{"compound": "Bi2GdO4Cl", "space_group": "#123", "system": "-2% (001) biaxial strain", "method": "HSE06", "magnetic moment per atom [μB per atom]": 0.88}
{"compound": "PbMn2YSi", "space_group": "#107", "method": "PBEsol", "remark": "not the ground state", "magnetic moment per atom [μB per atom]": 0.81}
{"compound": "L10 MnPt", "method": "LAK", "remark": "doubtful: it relaxed to a cell whose proportions differ from the given one's by over 8%", "magnetic moment per atom [μB per atom]": 0.00}
{"compound": "Sr2CrTaO6", "space_group": "P4/mbm", "system": "spins ferromagnetic", "method": "TASK", "magnetic moment per atom [μB per atom]": 0.30}
{"compound": "Cd2Mn2SSe3", "space_group": "P1", "system": "+2.4% uniaxial strain along [001]", "method": "CAM-B3LYP", "magnetic moment per atom [μB per atom]": 0.00}
{"compound": "L21 Co2CrGe", "system": "-3% (110) biaxial strain", "method": "PBEsol", "magnetic moment per atom [μB per atom]": 1.00}
{"compound": "AuPd4Fe", "space_group": "#47", "system": "parallel magnetic moments", "method": "WC", "magnetic moment per atom [μB per atom]": 0.69}
{"compound": "PdFe3Ir3", "space_group": "#63", "system": "at 3 GPa", "method": "TM", "magnetic moment per atom [μB per atom]": 0.00}
{"compound": "TiTe2", "space_group": "#205", "method": "r2SCAN+D3(BJ)+SOC", "magnetic moment per atom [μB per atom]": 0.66}
{"compound": "YMnPdGe2", "space_group": "I-4m2", "system": "on the lattice of YMnNiGe2", "method": "r²SCAN", "magnetic moment per atom [μB per atom]": 0.77}
{"compound": "Sc3RhCo2", "space_group": "I4/mmm", "system": "at 1.5 GPa", "method": "BEEF-vdW", "magnetic moment per atom [μB per atom]": 0.05}
{"compound": "In3ZnCo8Mn4", "space_group": "#221", "system": "+1% (110) biaxial strain", "method": "r²SCAN", "magnetic moment per atom [μB per atom]": 1.47}